Simulation summary

At the DFT (PBEsol) level, Hf3Si3N8 (R3) shows a heat of formation of -1.3 eV atom⁻¹. At the r2SCAN meta-GGA level, Ba2SrTi3O9 (P4mm) shows a heat of formation of -3.4 eV atom⁻¹. At the r2SCAN+rVV10 level, Pb2BiTaO6 (Pmm2) (remark: doubtful: it includes the strain energy of another functional's geometry) shows a heat of formation of -1.9 eV atom⁻¹. In the lab, NiB (orthorhombic, Cmcm) shows a formation enthalpy of -46.4 kJ/mol (298 K). At the PET-OMat-S (machine-learned potential) level, NiB (Pnma) shows a heat of formation of -0.2 eV atom⁻¹. According to PET-OMAD-S (machine-learned potential), thallium gallium telluride (I4/mcm) has a heat of formation of -0.3 eV atom⁻¹. According to PET-OMat-S (machine-learned potential), HgGaTe2 (P-6m2) (remark: doubtful: it includes the strain energy of another functional's geometry) has a heat of formation of -0.1 eV atom⁻¹. At the MACE-MPA-0 (machine-learned potential) level, Hf2SiN4 (Cc) shows a heat of formation of -1.4 eV atom⁻¹. At the SevenNet-l3i5+D3(BJ) (machine-learned potential) level, Ba2ZrPbO6 (P4/mmm) shows a heat of formation of -2.6 eV atom⁻¹. At the revPBE level, ZnPb3 (Fm-3m) shows a heat of formation of 0.1 eV atom⁻¹. According to DFT (PBE), In2ScLaO6 (P-6m2) (remark: doubtful: it includes the strain energy of another functional's geometry) has a heat of formation of -2.2 eV atom⁻¹. According to MACE-MPA-0 (machine-learned potential), PdGeAs (F-43m) has a heat of formation of -0.2 eV atom⁻¹. At the PET-MAD-S 1.6 (machine-learned potential) level, ordered Sc0.625Al0.375N (P-6m2) (P-6m2 configuration, 75% heteroatomic pairs) shows a heat of formation of -1.8 eV atom⁻¹.